Computed values

Within mBJ, monoclinic NaSr2Fe2N3 [C2/c, monoclinic] is found to have a largest on-site spin moment of 2.731 Bohr magnetons.
Within r²SCAN, rhombohedral Mg2RuFeO6 [R3, rhombohedral] (R3 order with 23% unlike pairs) (remark: doubtful) is found to have a largest on-site spin moment of 4.074 Bohr magnetons.